{"formula": "bare Si(100), with buckled dimers (p(2×2)) versus dried amorphous SiO2, with strained, exposed Si and 1.4 free OH per nm²", "case": "initial uptake of SiHCl3 with no inhibitor, precursor pressure of 10 Pa", "xc": "transition-state theory on rev-vdW-DF2//r²SCAN+rVV10 (no better than guessing on published processes)", "remark": "this method missed its lab check on sticking probabilities; first steps on ideal surfaces, not a film's selectivity; one patch of a glass that a learned potential made; the limits are for a further step that takes 1 s or no time; the slab has a lower form; this approach missed its lab check on selectivity; uptake on dried SiO2 may be too high", "low end of the range for log10 of the rate of uptake on bare silicon normalised to that on dried SiO2 at 400 °C": 0.9, "low end of the range for log10 of the rate of uptake on bare silicon normalised to that on dried SiO2 at 500 °C": 0.8, "low end of the range for log10 of the rate of uptake on bare silicon normalised to that on dried SiO2 at 600 °C": 0.2, "upper limit of log10 uptake-rate selectivity for bare Si over dried SiO2 at 400 °C": 4.1, "upper limit of log10 uptake-rate selectivity for bare Si over dried SiO2 at 500 °C": 4.5, "upper limit of log10 uptake-rate selectivity for bare Si over dried SiO2 at 600 °C": 3.4}